Simulation summary

| Crystal | Space group | Case | Functional | Result |
|---|---|---|---|---|
| titanium nickel sulfide TiNiS2 | Imm2 | (010)-oriented surface, 11.2 Å thick layer | DFT-r2SCAN | work function 5.12 eV |
| diamond-cubic germanium | Fd-3m | (111)-oriented surface, slab thickness 16.6 Å, H-passivated | PET-OMat-S (machine-learned potential) | surface energy relative to the bulk and H2 molecules 0.227 J/m² |
| Ge3C | P3m1 | neutral Ge vacancy (site 2 of 6), 32-atom cell, Ge-rich | DFT-PBE | defect formation energy -0.14 eV |
| ordered In0.5Ga0.5Se | - | neutral gallium vacancy (VGa) in a sheet, supercell of 48 atoms | DFT (LDA) | work function 5.63 eV |
| Ga2NP | P3m1 | (11-20)-oriented surface, 5.3 Å thick layer | DFT-PBE | ionization energy 5.41 eV |
| InGaSeTe | P3m1 | sheet, 2 layers | PBE+D3(BJ) | computed smallest direct gap 0.539 eV |
| KYS2 | R-3m | (11-20) surface, 6.1 Å film | revPBE | ionization energy 4.16 eV |
| vanadium aluminium carbide MAX phase | P63/mmc | nitrogen at the carbon position (N_C), site fraction 1/8 | PBE+rVV10L | density of states within about 0.4 eV of the Fermi level 0.566 states/eV per atom |